Calculated properties

Within DD-PBE0 on HSE06 geometries, an In vacancy (V_In) in bixbyite In₂O₃ (charge +1, spin 1, on the In site with 6 O at a mean 2.19 Å, about C1 symmetry, nucleus: In with 5 O at 2.10 to 2.19 Å, 4.58 Å from the atom with the most spin, mean of 2 alike) (remark: a lower, rearranged state exists; the state is in doubt) is found to have a ¹¹⁵In nuclear quadrupole coupling constant of 291 MHz and an integrated spin magnetization in the atom's Voronoi volume of -0.001 electrons. Within DD-PBE0 on HSE06 geometries, an Ir-on-Ga substitution (Ir_Ga) in InGaZnO₄ (P2/m) (Ga and Zn ordered in rows, charge +3, spin 1/2, about Cs symmetry, nucleus: In with 6 O at 2.15 to 2.33 Å, 3.73 Å from the atom with the most spin) is found to have a ¹¹⁵In nuclear quadrupole coupling constant of 217 MHz and an integrated spin magnetization in the atom's Voronoi volume of -0.001 electrons.